First-principles data

Calculations on a neutral P-site vacancy (site 6 of 6) in As1 Ga7 P6 (Cm) (28-site supercell) with r²SCAN yield an average nearest-neighbor outward relaxation at the defect site of -0.182 angstrom and a greatest distance moved by any host atom of 0.671 angstrom.